Computed values

r²SCAN+rVV10 gives wurtzite AlN with zirconium substituted on 6.25% of cation sites and a compensating cation-vacancy concentration of 2.08% of cation sites (Al44Zr3N48 SQS (one configuration), (0001) film strained biaxially by +1%, homogeneous +P to -P or reverse switching through the layered hexagonal structure) a saddle-point volume per cation site of 19.19 Å³, a ratio of lattice constants c/a at the transition state of 1.377 and a theoretical energy band gap (at the transition state) of 2.9 eV.

r²SCAN molecular dynamics predicts that the recoil ejection of H2O from the surface of HCl-modified (2.8 nm⁻²) reconstructed a-SiO2 surface with free OH (H2O given 1.018 eV along the outward surface normal as one unit, without covalent bonds to the substrate, O 0.83 Å beneath the top atom, 1.45 nm² cell, T = 0 K, one MD run) (remark: may be off, as the trajectory didn't conserve energy well; a learned potential made the glass) has a H2O displacement along the outward normal at t = 133.3 fs of 3.52 Å and a H2O displacement along the outward normal at t = 158.8 fs of 4.01 Å.

optB86b-vdW on r²SCAN geometries gives vacancy-assisted Ga migration in cubic titanium(IV) carbide in Fm-3m, No. 225 (on the C sublattice, in a pair with one C vacancy) (remark: not checked against measurements) a binding energy of the solute–vacancy pair (positive values mean binding) of 0.08 eV.

RPBE//rev-vdW-DF2 predicts that the reaction TiCp2* + H* → Ti(Cp)* + CpH* on Si-terminated C49-TiSi2(021) (axes a < c < b) (remark: the surface itself rearranges; the saddle is only one stage's, and another may be higher; DFT didn't follow the whole path) has an activation energy relative to the separately adsorbed reactants of 1.00 eV.

r²SCAN+rVV10 gives the reaction Zr-O + NH3 → Zr-NH2 + H-O of one molecule with one Zr-O bond in ZrSiO4 in non-crystalline form (local geometry of one site picked for low-energy transition and final states: 1.93 Å bond from the attacked Zr (7 O ligands) to the leaving O (bound to 2 Zr, 116° apart)) (remark: barely checked against measurements; a learned potential made the glass; other bonds change too; probably about 0.2 eV too low, to judge by coupled cluster on molecules; the search is unsure in glasses with a metal; the attacked bond doesn't fully break) an energy of the activated complex relative to the free gas and the bare glass of 0.02 eV and an energy barrier relative to the most stable pre-reaction complex at the bond of 0.84 eV.

r²SCAN + defect scattering theory gives the rearranged defect that started as N on the Nb site in cubic triniobium aluminide in Pm-3n, No. 223 (remark: not checked against measurements; the lattice has imaginary phonons in one or more functionals; may not be converged with the cell's size; a host atom left its site as it relaxed; may depend on the cell's size) a residual resistivity per atomic percent in the dilute limit of 64.1 μΩ cm per at.%.

RPBE//r²SCAN+rVV10 predicts that the reaction Zr(NMe2)3* + F* → ZrF(NMe2)3(g) at the added Zr atom (originally bonded to 6 F) on β-ZrF4(100) slab with one ZrF4 unit added (1.54 nm² surface cell) (remark: not checked against measurements) has a desorption energy (E_des) of the etch product of 0.05 eV.

r²SCAN+rVV10 on r²SCAN geometries predicts that an interstitial Ir atom in borosilicate glass with a B:Si ratio of 4:15 (charge +3, Fermi level at the gap centre, ⟨lowest-energy site⟩ averaged over the simulation cells) (remark: not checked against measurements; the glass is a bond-switching model) has a solution energy with respect to elemental bulk Ir of 11.88 eV and an insertion energy relative to an isolated Ir atom of 4.30 eV.